When Ru_3 adsorbed on the (2×1) O/W(110) surface with 0.50 ML O in triply coordinated sites (lowest form found, including any reaction with the surface) is calculated with r²SCAN+rVV10 (remark: this method missed its lab check; may include a change of the surface itself; it reacts with the surface, and a lower structure may well be missing), the average adatom–adatom binding energy per atom of the cluster, isolated-adatom reference (positive = attractive) is 0.26 eV.
When one Sc atom on a free-standing octahedral (1T) PtSe$_2$ monolayer missing one Se atom from the upper face and a nearest Se atom from the lower face is calculated with r²SCAN+rVV10 (remark: this method missed its lab check; a lower state that displaces an atom of the sheet isn't counted), the depth of the deepest binding site below the free-atom energy (positive if bound) is 6.78 eV, the energy at the most stable site relative to bulk Sc is -2.58 eV and the ΔE$_{min}$ (ref. adatom on pristine sheet) is -2.32 eV.
When an O vacancy holding one H (charge 0; as H on metal; the missing O was bonded to 2 In, 1 Ga and 1 Zn; nearest metals Ga at 1.8 Å, Zn at 2.0 Å, In at 2.3 Å, In at 3.6 Å and In at 3.7 Å) in melt-quenched amorphous InGaZnO$_4$ (quench rate 270 K/ps) is calculated with HSE06 on r²SCAN geometries (remark: not checked against measurements; a learned potential made the glass; this form is never the stable one in HSE06), the rms EPR linewidth ΔB$_{rms}$ (whole pattern, In, Ga and H hyperfine structure) is 680.9 mT, the square root of the second central moment of the full EPR spectrum due to In, Ga and H hyperfine interactions without the nucleus contributing most is 12.6 mT and the spin-density participation ratio normalised to a cell of about 170 atoms is 0.025.
We ran RPBE//rev-vdW-DF2 on CH2CHCHCH2 adsorbed on Ir(100) (remark: the same calculation in rev-vdW-DF2 missed its lab check) and found that its E$_{ad}$ (negative = bound) is -1.73 eV and its formation energy ΔE$_f$ with respect to gaseous CH$_4$ and H$_2$ is 3.34 eV.
When the reaction O-H* + Hf(NEtMe)4 → O-Hf(NEtMe)3* + HNEtMe (first ligand exchange) on hydroxylated monoclinic HfO2(-111), with 2.3 terminal OH, 2.3 bridging OH and 2.3 H2O per nm² (1.31 nm² cell) is calculated with transition-state theory on rev-vdW-DF2//r²SCAN+rVV10 (remark: r2SCAN+rVV10 missed its lab check on barriers; other bonds change too; the products lie above the transition state), the base-10 logarithm of the forward reaction rate constant (s⁻¹) from the adsorbed complex at 100 °C is 11.9, the base-10 logarithm of the forward reaction rate constant (s⁻¹) from the adsorbed complex at 200 °C is 12.0, the base-10 logarithm of the forward reaction rate constant (s⁻¹) from the adsorbed complex at 300 °C is 12.1 and the base-10 logarithm of the forward reaction rate constant (s⁻¹) from the adsorbed complex at 400 °C is 12.2.
We ran ωB97M-V/SMD//B3LYP-D4 on acid hydrolysis of the Si-C bond of Si(OH)$_3$-CH$_2$F by H$_3$O⁺ in water (cluster model of an as-deposited or plasma-treated low-k film) (3 further explicit waters, etchant at 1 mol/L, associative path) (remark: this method missed its lab check; probably too high, as the hydronium must stay beside the bond) and found that its Gibbs energy change ΔG for forming the prereaction complex from the separated reactants at 25 °C is 30.0 kJ/mol, its ΔG of TS1 for Si-O bond formation at 25 °C with respect to the separate reactants is 61.4 kJ/mol, its free energy of the adduct intermediate relative to the isolated reactants at 25 °C is 54.2 kJ/mol, its G$_{rel}$ of TS2 (Si–C scission + 2 H transfers, 25 °C, zero at isolated reactants) is 190.9 kJ/mol and its relative Gibbs energy of the post-reaction complex (25 °C, separated reactants as zero) is -70.0 kJ/mol.
We ran r²SCAN on r²SCAN+rVV10 geometries on the reaction Al-O + H2 → Al-H + H-O of one molecule with one Al-O bond in LaAlO$_3$ in the amorphous state (lowest found in a search over such bonds) (remark: the same calculation in r2SCAN+rVV10 missed its lab check on reaction energies; a learned potential made the glass; the search is unsure in glasses with a metal; the attacked bond doesn't fully break) and found that its ΔE$_r$ with respect to the isolated gas molecule and the empty glass host (exothermic if < 0) is 0.08 eV.
When gaseous BH3 (name: borane) is calculated with G0W0@ωB97X-D3(BJ)//ωB97X-D3(BJ), the binding energy of occupied level 1, counted from the highest, with levels of like energy grouped is 13.4 eV and the binding energy of occupied level 2, counted from the highest, with levels of like energy grouped is 18.3 eV.
We ran r²SCAN on HSE06 geometries on the Ti-Cl pair ($\mathrm{Ti_{Si}}$–$\mathrm{Cl_{C}}$) in 4H-SiC (4H polytype, charge +2, spin 1/2, on the quasi-cubic site of C and the quasi-cubic site of Si, about Cs symmetry, nucleus: C with 3 Si at 1.83 to 1.88 Å and 1 Ti at 1.96 Å, 1.96 Å from the atom with the most spin) and found that its Voronoi spin population of the atom is -0.013 electrons.
When the reaction Co(CH3C(O)CC(CH3)O)(acac)2* → Co(acac)2* + CH3C(O)CC(CH3)O* on Co/Si-terminated CoSi2(110) (acac: acetylacetonate) is calculated with RPBE//rev-vdW-DF2 (remark: the barrier may be too low, as DFT didn't follow the whole path; the saddle is mainly another motion than the bond's breaking; the top lies below the separated reactants or products), the forward activation barrier from the adsorbed reactant is -0.03 eV.
When a surface Zr atom (bonded to 6 O, and to Cl of the adsorbate; 1.1 Å below the adsorbate-free surface's top heavy atom) beside reacted SiMe3Cl (split into C3H9Si (on O) and Cl (on Zr)) on (001)-oriented monoclinic ZrO$_2$ after surface hydroxylation (7.5 × 10¹⁴ OH/cm² in bridging sites) (coverage 0.93 per nm²) is calculated with HSE06 ΔSCF on r²SCAN+rVV10 geometries (remark: its lab check passed, but had no case like this; other products may be lower; less sure for a transition metal in a compound), the Zr 3d5/2 binding energy shift relative to the substrate peak is -0.13 eV.
We ran transition-state theory on rev-vdW-DF2//r²SCAN+rVV10 on the reaction OH* + N2H4 → NHNH2* + H2O (surface group's replacement) on anatase TiO$_2$(001) ALD starting surface with 4.7 terminal hydroxyls (OH) per nm² (1.28 nm² cell) (remark: not checked against measurements; a barrierless path may exist; the products lie above the transition state) and found that its log10 of the gas-surface reaction rate in s⁻¹ per free site at a reactant gas pressure of 1 Torr and 100 °C is 2.1, its log10 of the gas-surface reaction rate in s⁻¹ per free site at a reactant gas pressure of 1 Torr and 200 °C is 1.7, its log10 of the gas-surface reaction rate in s⁻¹ per free site at a reactant gas pressure of 1 Torr and 300 °C is 1.4, its log10 of the gas-surface reaction rate in s⁻¹ per free site at a reactant gas pressure of 1 Torr and 400 °C is 1.3, its log10 of the surface reaction rate constant in s⁻¹, starting from the adsorbed state, at 100 °C is 4.5 and its log10 of the surface reaction rate constant in s⁻¹, starting from the adsorbed state, at 200 °C is 6.3.
We ran harmonic transition-state theory on rev-vdW-DF2 on ligand loss from Al(CH$_3$CH(CH$_2$)CH$_3$)2* to give Al(CH$_3$CH(CH$_2$)CH$_3$)* and CH$_3$CH(CH$_2$)CH$_3$* on aluminum/ruthenium-terminated RuAl(110) (remark: this method missed its lab check on barriers) and found that its log₁₀ of the forward rate constant k$_f$ (s⁻¹) at 200 °C is 10.6, its log₁₀ of the forward rate constant k$_f$ (s⁻¹) at 300 °C is 10.9, its log₁₀ of the forward rate constant k$_f$ (s⁻¹) at 400 °C is 11.1 and its base-10 logarithm of the per-site reverse rate constant in s⁻¹ at 300 °C and unit coverages is 7.8.
We ran HSE06 ΔSCF on r²SCAN geometries on a Zn atom (with a share of the trapped electrons; neighbours O at 1.93, 2.00 and 2.12 Å; nearest metal Ga at 2.56 Å; 1.77 Å from the defect) at an O vacancy (charge 0; the missing O was bonded to 1 Ga and 2 Zn; nearest metals Ga at 1.5 Å, Zn at 1.8 Å, Zn at 2.1 Å, Ga at 2.8 Å and Ga at 3.3 Å) in gallium zinc oxide (amorphous, 1 Ga per 1 Zn) (remark: not checked against measurements; a learned potential made the glass) and found that its ΔBE(Zn 2p) relative to the Zn mean in the defect-free film is -0.17 eV.
When vapor-phase SiCl$_2$ insertion into a bond of RuOF$_4$ producing RuO(SiCl$_2$F)F$_3$ is calculated with PW6B95-D3(BJ)//ωB97X-D3(BJ) (remark: the same calculation in ωB97M-V missed its lab check on transition metals' reaction enthalpies; a species has a lower, rearranged form), the heat of reaction ΔH at 298 K is -363.3 kJ/mol.
When nitrogen vacancy near the Si$_3$N$_4$/Si(001) interface (3.7 Å into the amorphous Si3N4 from interface 1) is calculated with TASK (remark: one site in one model; the same calculation in HSE06 missed its lab check), the +1/0 trap level above the silicon valence band edge is 0.27 eV and the 0/-1 trap level above the silicon valence band edge is 0.53 eV.
We ran ωB97M-V//ωB97X-D3(BJ) on the gas-phase dissociation ZrH(vinyl)3⁺ (rearranged) → Zr(vinyl)3 + H⁺ (remark: not checked against measurements) and found that its dissociation energy at 0 K is 10.58 eV.
When single C atom on free-standing 1H-MoS$_2$ (monolayer), two S vacancies, one per face, at the shortest possible distance is calculated with RPBE-D3(0) on r²SCAN+rVV10 geometries (remark: r2SCAN+rVV10 missed the one such barrier measured; only between two bound sites, not for getting free; partly strain, at r2SCAN+rVV10's lattice constant), the penetration barrier through the sheet from the landing site is 0.51 eV.
When an Os-for-In substitution ($\mathrm{Os_{In}}$) in bixbyite In$_2$O$_3$ (on the In site with 6 O neighbours at a mean 2.18 Å, net spin 3 μB at charge +2 and 2 μB at charge +1) is calculated with HSE06 + one-dimensional multiphonon theory (remark: near or past the s-wave limit, so it only shows fast capture; depends on where the coupling is taken; such values missed their lab check badly, and real capture can be far faster), the electron trapping cross-section at 300 K, direct multiphonon mechanism, trap charge +2 before capture is 8.7e-14 cm², the electron trapping cross-section at 150 K, direct multiphonon mechanism, trap charge +2 before capture is 1.7e-13 cm², the direct multiphonon electron capture coefficient at 300 K for the defect in charge state +2 is 2.2e-06 cm³/s and the activation energy of the electron capture cross-section near 300 K, charge state +2 is -0.02 eV.
When O$_3$ on GaN(10-10) with every top Ga capped by one NH$_2$ and every top N capped by one H (coverage 1.01 per nm², reacted: split into NOH2 (with NH2 from the surface, unbound) and O2 (on Ga), 1 O-O bond opened) is calculated with HSE06-D3//r²SCAN+rVV10 (remark: not checked against measurements; other products may be lower), the adsorption energy of the reacted state relative to the gas-phase molecule (negative if exothermic) is -1.47 eV.
When an ordinary Si–N bond near the interface between the Si$_3$N$_4$ film and the polar surfaces of Al$_{0.25}$Ga$_{0.75}$N (1.1 Å into the amorphous Si3N4 from interface 2, the N face, (000-1), of Al0.25Ga0.75N against Si3N4, total charge 0, reaction: among the atoms of Si-N + a free H atom, a step that forms N-H) is calculated with HSE06 (remark: one path at one site in one model; a more direct path may be much lower; an end point may not be fully relaxed; the start is hardly a minimum; the climb out of an intermediate well exceeds this barrier; more than one step, with one saddle converged; not checked against measurements), the E$_{TS}$ − E$_{IS}$ is 0.00 eV.
When Ag at the coincidence interface of Mo(110) with TiN(001) (substituting on the most open Mo site, one solute atom per 0.84 nm², matched at 12:10 surface cells, rotated by 26.2°, TiN strained by -1.9% and -4.1%) is calculated with r2SCAN (remark: not checked against measurements; an idealized interface, with no sites tried inside the TiN), the impurity segregation energy with respect to the substitutional position in bulk Mo (negative = attractive) is -0.97 eV.
When sodium and yttrium co-doped ZnO, hexagonal BN-like polymorph with planarity enforced, 8.33% and 8.33% of cation sites respectively (stress-free, one quasi-random Zn40Na4Y4O48 cell) is calculated with r²SCAN+rVV10, the average QTAIM atomic charge of Zn is 1.30 e, the average QTAIM atomic charge of Na is 0.85 e, the average QTAIM atomic charge of Y is 2.15 e and the average QTAIM atomic charge of O is -1.33 e.
When the band of the O-H stretch of weakly hydrogen-bonded OH bonded to Si (the higher in wavenumber of 2 such; 2 modes per cell) at the reacting site after the step O-SiMe3* + AlCl3 → O-AlCl2* + SiMe3Cl (earlier: SiMe3(NMe2) binds at O-H and loses NMe2 as HNMe2) on α-cristobalite SiO2(101) with 4.9 single silanols per nm² (1.6 nm² cell) is calculated with PBEsol (remark: such values missed their lab check in r2SCAN+rVV10; the product may have lower forms), the harmonic band position averaged over modes with intensities as weights is 3566 cm⁻¹.
When the reaction SiH3Cl* → SiH2Cl* + H* on Ni/Si-terminated NiSi(111) precovered with 7.8 Ni per nm² (1.16 nm² cell) is calculated with rev-vdW-DF2 (remark: this method missed its lab check on clean surfaces' barriers; an adsorbed state may be short-lived; the saddle is mainly another motion than the bond's breaking), the activation barrier for the back reaction starting from separately adsorbed products is 0.98 eV.
When the Y-Y pair ($\mathrm{Y_{Al}}$–$\mathrm{Y_{Al}}$) in AlN (charge -1, spin 1/2, about Cs symmetry, nucleus: Y with 5 N at 2.15 to 3.03 Å, part of the defect and with the most spin, mean of 2 alike) is calculated with r²SCAN on HSE06 geometries (remark: hardly checked against measurements for such a metal; the orbital term is left out, and may be large; the isotropic part lacks core polarization), the ⁸⁹Y Fermi contact coupling a$_{iso}$ is -44.3 MHz and the ⁸⁹Y dipolar hyperfine coupling constant T (A∥ = A$_{iso}$ + 2T) is -11.3 MHz.
We ran r2SCAN on Mn incorporated on an interfacial Sc lattice site in a commensurate Al$_3$Sc(111)/Ru(0001) heterostructure (one solute atom per 0.87 nm², matched at 3:13 surface cells, rotated by 16.1°, Ru strained by 2.7% and 2.7%) (remark: not checked against measurements; an idealized interface, with no sites tried inside the Ru; the conductor would break within itself first) and found that its segregation energy to the Ru free surface created by fracture, relative to a substitutional solute in bulk Al$_3$Sc (negative if bound) is 0.79 eV.
We ran r²SCAN+rVV10 on the reaction Ga-N-H* + AlMe3 → Ga-N-AlMe2* + CH4 (next cycle's ligand exchange; following N-H* + GaMe3 → N-GaMe2* + CH4 and then N-GaMe2* + NH3 → N-GaMe(NH2)* + CH4 and then N-GaMe(NH2)* + NH3 → N-Ga(NH2)2* + CH4; the grafted Ga is bonded to one N and one NH2 of the surface) on β-Si$_3$N$_4$(0001) terminated with 6.0 NH$_2$ and 6.0 NH groups per nm² (1.50 nm² cell) and found that its zero-point energy correction to the activation barrier from the adsorbed state is -0.14 eV, its ΔZPE‡ relative to the separated reactants is -0.03 eV, its ΔZPE of adsorption prior to reaction is 0.11 eV and its ΔZPE (separated reactants → separated products) is 0.03 eV.
When adsorbed SiH$_2$I$_2$ on iPr-dad-precovered (0.6 nm⁻²) Co/Si-terminated CoSi(100) (1.56 nm² cell, iPr-dad: 1,4-diisopropyl-1,4-diazabutadiene) is calculated with rev-vdW-DF2 (remark: an adsorbed state may be short-lived; it may split as it lands), the shortest I-Co distance (adsorbate I, surface Co) is 2.58 Å, the shortest Si-Co distance (adsorbate Si, surface Co) is 2.18 Å, the shortest H-Co distance (adsorbate H, surface Co) is 1.54 Å, the d$_{max}$(I-Si) within the adsorbate is 2.70 Å and the d$_{max}$(Si-H) within the adsorbate is 1.87 Å.
We ran rev-vdW-DF2 on an AbA–BcB–CaC–BcB–AbA–BcB-stacked 6-layer WSe$_2$ slab (sites lettered from the bottom, anions in capitals) (remark: not checked against measurements; sensitive to the choice of valence shells) and found that its binding energy per interface between layers is 22.49 meV Å⁻².
When the aqueous species Fe(C$_2$H$_3$N$_3$)$_2$(H$_2$O)$_4$²⁺ (octahedral, quintet, ligand bound by 2 ring N, protonated at ring N ×2; ligand, in any protonation state: 1,2,4-triazole) is calculated with ωB97M-V/SMD//B3LYP-D4 with no outer waters, the Wiberg bond order of the Fe–N(ring) bond is 0.20, the smallest Wiberg bond order among the Fe–OH2 bonds is 0.14 and the Fe–H₂O Wiberg bond order (highest value) is 0.15.
We ran r2SCAN on Co on Si's site in Si2N2O (Cmc21) (net spin 5 μB at charge 0 and 4 μB at charge -1) (remark: such values missed their lab check) and found that its emission linewidth at 0 K for electron capture by the 0 charge state is 0.53 eV.